Computed values

HSE06 run on IrAu5 (C2/m, #12) finished: density of electronic states g(E) within roughly 0.2 eV on either side of the Fermi level = 0.282 states/eV per atom, spin polarization ratio near the Fermi energy = 1.52 %, largest local spin magnetic moment μ_spin = 0.834 Bohr magnetons